According to r2SCAN, LiEuO2 (No. 14) has a volumetric mass density of 5.75 g/cm3, a decomposition energy ΔEd (compound minus competing phases) of 28 meV per atom and an atomization energy per atom of 5.04 eV per atom.
At the r2SCAN level, CsZnBrCl3 (No. 1) shows an atomic volume of 35.8 A^3/atom.
At the r2SCAN level, Ca2CrMoO6 (No. 14) shows a volumetric mass density of 4.80 g/cm3, an atomization energy per atom of 5.79 eV per atom and a density of states at the Fermi level of 0.27 per eV per atom.
According to PBE, Na2B2S5 (Cmcm) has a computed band-gap energy of 2.23 eV.